First-principles data

| formula | space group | case | functional | remark | result | experiment |
|---|---|---|---|---|---|---|
| GeSi₅N₈ | Pm | substitutional C impurity at the N site (site 3 of 8), 1 of 16 replaced | DFT-PBE | - | substitution energy 3.09 eV | - |
| Bi2Sb2Se3Te3 | Cm | - | r2SCAN+D3(BJ) | doubtful | hole eff. mass (directional harmonic avg.) 0.438 m₀ | - |
| Cd₂ZnTe₃ | Imm2 | (100) facet, film 8.9 angstroms in thickness | DFT-PBE | doubtful: it includes the strain energy of another functional's geometry | specific surface energy 0.27 J m-2 | - |
| Ti₄Si₃Ge | P2/m | neutral Ti vacancy defect (site 1 of 2), 32-atom supercell, elemental reference states | MACE-MPA-0 (machine-learned potential) | doubtful | formation enthalpy 1.27 eV | - |
| Mn2Sb | P4/nmm | (100) surface, 3.9 Å film | DFT (r2SCAN) | not the ground state | magnetization M 2.64 μ_B/atom | - |
| Ga₄AlP₅ | Imm2 | (100) facet, film 5.8 angstroms in thickness | PBE+D4 | - | EA 5.07 eV | - |
| bcc Ta | - | - | DFT-PBE | - | lattice parameter along the a axis 3.319 Å; density ρ 16.43 g cm⁻³; average nearest-neighbor distance ⟨dNN⟩ 2.875 Å; average distance from Ta to its 8 nearest neighbors 2.875 Å | a = 3.3 Å (bcc, 298 K), density 16.6 g/cm³ (cubic) |
| In3GaSb4 | P-43m | - | DFT-PBEsol | doubtful: the k-mesh, or the interpolation on it, may be too coarse | modulus of rigidity (Hill average) 14.69 GPa; Young's modulus (Voigt–Reuss–Hill average) 39.72 GPa; polycrystalline Poisson's ratio ν (Hill average) 0.352; theoretical Vickers hardness (Hv, empirical model) 2.218 GPa; longitudinal sound velocity vl (polycrystalline) 3.376 km s⁻¹; polycrystalline transverse sound velocity 1.612 km s⁻¹ | - |
| AgAuIn₂N₂I₂ | C2 | - | hybrid DFT (HSE06) | - | calculated band-gap energy 0.69 eV | - |
| RuCoSi2 | P21 | (001) surface, 9.1 Å film | DFT (LDA) | - | WF 4.77 eV | - |
| 2H-WSSe | P63mc | sheet, 1 layer | r2SCAN+D3(BJ) | doubtful | EA 3.43 eV | - |
| In₃Al₂N₅ | Cm | - | DFT-PBEsol | - | average distance from In to its 4 nearest neighbors 2.147 Å | - |
| WMoAl₁₀ | P312 | - | PW91 | - | electronic DOS in a window of about ±0.4 eV centered on the Fermi energy 0.185 states/eV per atom | - |
| CdZnTe₂ | I4̄2d | (110) facet, film 8.9 angstroms in thickness | PW91 | - | ionisation energy 5.27 eV | - |
| In₂AlAs₂Sb | Imm2 | - | SevenNet-0 (machine-learned potential) | - | bulk modulus B 46 GPa | - |
| SnGeSb₄Te₈ | - | 2D sheet | optB88-vdW | doubtful | ionisation energy 4.65 eV | - |
| HfVTe₄ | P2/m | 2D sheet, 2-layer slab | vdW-DF-cx | - | WF 4.90 eV | - |
| NbSe₂ | P6₃/mmc | 2D sheet, 3-layer slab | DFT (r2SCAN) | - | electronic DOS in a window of about ±0.2 eV centered on the Fermi energy 0.828 states/eV per atom | - |
| In₂PBr | Pmn2₁ | 2D sheet, thickness 1 layer | PBE+D3(BJ) | - | EA 5.25 eV | - |
| Pd2GeSi | P21 | (100) surface, 9.9 Å film | DFT (r2SCAN) | doubtful: it includes the strain energy of another functional's geometry | specific surface energy 0.63 J m-2 | - |
| ScInN2 | Pmn21 | S substituting for N (next to 1 In and 3 Sc), 1 in 16 | DFT (r2SCAN) | - | substitution energy 0.57 eV | - |
| Mg₂GaAl₃O₈ | C2/m | neutral H interstitial defect, 28-atom supercell, elemental reference states | SCAN | doubtful: it includes the strain energy of another functional's geometry | formation enthalpy 3.37 eV | - |
| GaAlNP | P222₁ | - | DFT-PBE | doubtful | electronic DOS in a window of about ±0.4 eV centered on the Fermi energy 0.055 states/eV per atom | - |
| BaCdAsF | P4/nmm | (100) facet, film 8.8 angstroms in thickness | DFT (r2SCAN) | - | specific surface energy 0.68 J m-2 | - |